{"compound": "tetragonal ordered Ga0.5Al0.5Sb", "space_group": "P-4m2", "system": "Mo_Al center, ordered phase of the alloy, optimal growth conditions for incorporation, chemical potentials of -0.18 eV (Mo) and -0.48 eV (Al) relative to their elemental references", "method": "r²SCAN+rVV10 with HSE06 band edges", "remark": "the defect may not keep this charge in a larger cell; not checked against measurements", "defect formation energy at the valence band maximum (q = -2) [eV]": 5.48}
{"compound": "cubic ordered Mg0.75Cd0.25Te", "space_group": "P-43m", "system": "Al_Cd center, ordered phase of the alloy, optimal growth conditions for incorporation, chemical potentials of 0 eV (Al) and -0.08 eV (Cd) relative to their elemental references", "method": "r²SCAN+rVV10 with HSE06 band edges", "remark": "not checked against measurements", "defect formation energy at the valence band maximum (q = +1) [eV]": -1.34, "defect formation energy at the valence band maximum (q = -1) [eV]": 3.87, "formation energy ΔE_f with the Fermi level at the center of the bandgap [eV]": 0.04}
{"compound": "cubic SrTiO3", "system": "Ag_i center, under the most favourable growth conditions for the dopant, Δμ_Ag = 0 eV relative to the elemental phase", "method": "r²SCAN with HSE06 band edges", "remark": "a lower state may be missing; not checked against measurements", "defect formation energy at the valence band maximum (q = +3) [eV]": 0.13, "defect formation energy at the valence band maximum (q = +2) [eV]": 1.48, "defect formation energy at the valence band maximum (q = +1) [eV]": 3.17, "formation energy ΔE_f with the Fermi level at the center of the bandgap [eV]": 4.81}
{"compound": "alpha-TeO2", "system": "Pd_Te center, growth conditions chosen to minimise the dopant's formation energy, chemical potentials of -0.08 eV (Pd) and -0.97 eV (Te) referenced to the elements", "method": "r²SCAN with HSE06 band edges", "remark": "not checked against measurements", "defect formation energy at the valence band maximum (q = +4) [eV]": 0.42, "defect formation energy at the valence band maximum (q = +3) [eV]": 0.88, "defect formation energy at the valence band maximum (q = +1) [eV]": 2.23, "defect formation energy at the valence band maximum (q = 0) [eV]": 3.04, "defect formation energy at the valence band maximum (q = -1) [eV]": 4.14, "defect formation energy at the valence band maximum (q = -2) [eV]": 5.74}
{"compound": "orthorhombic Si2CN4", "space_group": "Aea2", "system": "Mo_C center, for atomic reservoirs at Δμ(Mo) = -1.71 eV and Δμ(C) = 0 eV, zero being the pure element", "method": "r²SCAN with HSE06 band edges", "remark": "the host itself is unstable; the chemical potentials are unsure; not converged with the cell's size; an unsure finite-size correction; not checked against measurements", "defect formation energy at the valence band maximum (q = -3) [eV]": 16.99, "defect formation energy at the valence band maximum (q = -4) [eV]": 22.70}
{"compound": "wurtzite CdSe", "space_group": "P63mc", "system": "interstitial F, with the pure elements as reservoirs", "method": "hybrid DFT (HSE06)", "remark": "a lower state may be missing; not checked against measurements", "defect formation energy at the valence band maximum (q = +1) [eV]": -1.64}
{"compound": "Aurivillius-phase SrBi2Ta2O9", "space_group": "Cmc2_1", "system": "N_i center, under the most favourable growth conditions for the dopant, Δμ_N = -1.03 eV relative to the elemental phase", "method": "r²SCAN with HSE06 band edges", "remark": "a lower state may be missing; not checked against measurements", "defect formation energy at the valence band maximum (q = -3) [eV]": 12.87, "formation energy ΔE_f with the Fermi level at the center of the bandgap [eV]": 3.70}
{"compound": "Al7BN8", "space_group": "Cm", "system": "Cr on Al's site, an ordered alloy, on the 4b site with 4 N neighbours at a mean 1.90 Å, in the growth that favours it most, with chemical potentials relative to the elements of 0 eV for Cr and -1.51 eV for Al", "method": "r²SCAN with HSE06 band edges", "remark": "the host itself is unstable; the chemical potentials are unsure; not checked against measurements", "defect formation energy at the valence band maximum (q = +2) [eV]": -2.63, "defect formation energy at the valence band maximum (q = +1) [eV]": -1.39, "defect formation energy at the valence band maximum (q = 0) [eV]": 1.41, "defect formation energy at the valence band maximum (q = -1) [eV]": 5.01, "defect formation energy at the valence band maximum (q = -2) [eV]": 9.57, "formation energy ΔE_f with the Fermi level at the center of the bandgap [eV]": 1.15}
{"compound": "ordered Hf0.5Zr0.5O2", "space_group": "P-1", "system": "Gd_Hf center, ordered alloy, chemical potentials referenced to the elemental phases", "method": "hybrid DFT (HSE06)", "remark": "a hybrid suits this metal reservoir poorly; the guest's 4f shell is frozen; not checked against measurements", "defect formation energy at the valence band maximum (q = +1) [eV]": 2.46}